DFT results

At the r²SCAN level, YAlSiO5 (space group Pbam) shows a rigidity modulus of 124 GPa and a Young's modulus of 311 GPa.
According to r²SCAN, delta′-Ti2N (remark: −3.46 eV on another face) has an energy of adsorption of CO (r²SCAN meta-GGA) of -4.565 eV.
At the r2SCAN+rVV10 level, GaSiSe3 (space group P-31m) shows a ΔEf of -0.52 eV per atom.
According to r²SCAN, the Mo2Ti4Si5 (121) surface (space group Ibam) has a specific surface energy of 2.19 J/m².
At the r²SCAN level, the Au6Ca2Sb (0001) surface (space group P-3) shows a work function φ of 3.47 eV.
At the HSE level, K2Rb2OCl2 (space group I4/mmm) shows a calculated band-gap energy of 2.13 eV.
At the r2SCAN+rVV10 level, NbOBr2Cl (space group P-421m) shows a ΔEf of -1.70 eV per atom.
According to r²SCAN, In7Co3 (space group Im-3m) has a ΔEf of 0.04 eV per atom.